When a neutral Y vacancy (V_Y) in trigonal Mg3Y3PdAuCu (#143) (simulation box of 27 atoms) is calculated with r²SCAN+SOC (remark: doubtful: the average over energy may be far from the value at the Fermi level itself, and can even change the other way), the density of states within about 0.4 eV of the Fermi level is 0.697 states/eV per atom.
When wurtz-stannite Ag2ZnSiS4 is calculated with PET-OMat-S+D3(BJ) (machine-learned potential), the bulk modulus is 67 GPa.
When a neutral Ga vacancy (V_Ga) (next to 3 N and 1 P) in triclinic Ga2Al3N2P3 (#1) (simulation box of 30 atoms) is calculated with HSE06 (remark: doubtful: the moment doesn't fit the electron count, so bands are partly filled on this k-mesh), the computed widest gap near the Fermi level is 0.826 eV, the computed gap between filled and empty levels is 0.000 eV, the net spin moment of the cell is 1.846 μB and the largest spin moment on one atom is 0.411 μB.
When Ga substituting for Zn (next to 1 Se and 3 Te) in Zn2SeTe (P3m1) (1 in 18) is calculated with r2SCAN (remark: doubtful), the substitution energy is 1.3 eV.
When a (10-11)-oriented hexagonal LaYO3 surface (#191) (film 12.1 angstroms in thickness) is calculated with HSE06, the mean distance to the nearest neighbour is 2.261 Å, the distance between the film's outermost nuclei is 10.74 Å and the shortest distance between two atoms is 2.157 Å.
When Ti substituting for Ga (Ti_Ga) in tetragonal Ga2Te3 (#109) (substitution level 1/12) is calculated with MGGAC (remark: doubtful), the computed widest gap near the Fermi level is 0.975 eV and the computed gap between filled and empty levels is 0.975 eV. In experiments on undoped Ga2Te3 (F-43m), the band gap is 1.1 eV (298 K).
We ran HSE06 on a (001)-oriented tetragonal MnCo8 surface (#139) (film 6.9 angstroms in thickness) (remark: doubtful: the cells may be in different spin or electronic states, so their differences needn't come from the stated change) and found that its density of states within about 0.2 eV of the Fermi level is 0.213 states/eV per atom, its spin polarisation near the Fermi level is -0.32 % and its largest spin moment on one atom is 4.226 μB.
We ran HSE06 on a (0001)-oriented hexagonal Mg2PtSn surface (#194) (film 16.9 angstroms in thickness) (remark: doubtful) and found that its density of states within about 0.2 eV of the Fermi level is 0.260 states/eV per atom.
We ran vdW-DF3-opt2 on a (110)-oriented zircon-type ScVO4 surface (#141) (film 12.0 angstroms in thickness) (remark: doubtful: it includes the strain energy of another functional's geometry) and found that its surface energy is 0.9 J/m2.
We ran HSE06 on a (10-11)-oriented rhombohedral TaNiSi surface (#166) (film 9.9 angstroms in thickness) (remark: doubtful: it includes the strain energy of another functional's geometry) and found that its surface energy is 2.4 J/m2.
When a neutral Ag vacancy (V_Ag) (site 1 of 5) in tetragonal MgAg12Sn3 (#123) (32-atom cell, μi = μi(pure element)) is calculated with r2SCAN, the formation energy is 1.1 eV.
When Sn substituting for Ti (Sn_Ti) (site 3 of 4) in rhombohedral Hf3Ti4CN6 (#160) (8.33% Sn doping) is calculated with PBEsol, the density of states within about 0.4 eV of the Fermi level is 0.352 states/eV per atom.
When a neutral Sb vacancy (V_Sb) (next to 4 Ga) in monoclinic Ga4AlAs2Sb3 (#8) (30-atom cell, μi = μi(pure element)) is calculated with r2SCAN, the formation energy is 3.3 eV.
When a neutral O interstitial defect (O_i) in rhombohedral BaTi4S8 (#166) (simulation box of 26 atoms) is calculated with MS-B86bl, the density of states within about 0.4 eV of the Fermi level is 0.462 states/eV per atom.
When Pb substituting for Mg in MgRh2 (Fd-3m) (6.25% Pb) is calculated with PBEsol+DMFT, the largest lasting moment of a d shell in the paramagnet is 0.125 μB and the largest instantaneous moment of a d shell is 1.196 μB.
We ran r²SCAN+SOC on a neutral Mo-on-Ta antisite (site 2 of 2) in Ta3Mo5 (Cmmm) (32-atom cell) and found that its density of states within about 0.4 eV of the Fermi level is 0.519 states/eV per atom.
We ran r2SCAN on a (11-20)-oriented trigonal MoAlN2 surface (#156) (film 6.0 angstroms in thickness) and found that its surface energy is 1.3 J/m2.
We ran PBEsol on the (010) surface of Ca6O5F (C2/m) (5.1 Å film) and found that its density of states within about 0.2 eV of the Fermi level is 0.205 states/eV per atom.
When cubic Cr12IrRh3 (#202) is calculated with SevenNet-l3i5 (machine-learned potential), the bulk modulus is 254 GPa.
We ran PBEsol on a (010)-oriented orthorhombic W2Si surface (#70) (film 6.3 angstroms in thickness) and found that its work function is 4.4 eV.
When a (100)-cut slab of Hf2IrCo2 (thickness ≈ 10 Å, indices referred to the ordered cell, Fe substituted for the outermost Co) is calculated with PBEsol, the mean distance to the nearest neighbour is 2.425 Å, the height between the outermost atoms is 8.582 Å and the distance from a replaced site to the nearest atom of the rest of the film is 2.288 Å.
When Al substituting for Ni (Al_Ni) (site 1 of 6) in tetragonal Mn4FeNi15 (#123) (6.67% Al doping) is calculated with PBEsol+DMFT, the largest lasting moment of a d shell in the paramagnet is 3.393 μB and the largest instantaneous moment of a d shell is 3.579 μB.
When Ge substituting for Ga (Ge_Ga) in tetragonal La3Ga4Cl (#140) (substitution level 1/16) is calculated with HSE06, the substitution energy is -0.1 eV.
When Fe substituting for Mn in a sheet of MnS2 (14.3% Fe) is calculated with r²SCAN+rVV10 (remark: doubtful: the moment doesn't fit the electron count, so bands are partly filled on this k-mesh), the net spin moment of the cell is 19.75 μB and the largest spin moment on one atom is 3.047 μB.